formula  case  functional  remark  defect-induced band shift relative to the Fermi level in cation plane 1 [eV]  defect-induced band shift relative to the Fermi level in cation plane 2 [eV]  defect-induced band shift relative to the Fermi level in cation plane 3 [eV]  defect-induced band shift relative to the Fermi level in cation plane 4 [eV]  defect-induced band shift relative to the Fermi level in cation plane 5 [eV]  defect-induced band shift relative to the Fermi level in cation plane 6 [eV]
short-circuited Pt(111)/Hf0.5Zr0.5O2(111)/Pt(111) capacitor with the film in the ferroelectric Pca2_1 phase  6 cation planes thick, ordered alloy, fcc Pt strained to fit the film, abrupt single-domain model, polarization counted from cubic fluorite, polarized from bottom to top, with one O vacancy just above cation plane 5 from the bottom (by its place in the cubic fluorite), on a site that is threefold in the bulk, one per 45 Å², neutral cell, planes counted from the interface that the polarization points away from  r2SCAN+rVV10  not checked against measurements; an electrode reconstructed; the vacancy moved to another sort of site, and these values are for that one  -0.08  -0.10  -0.15  -0.20  -0.31  -0.22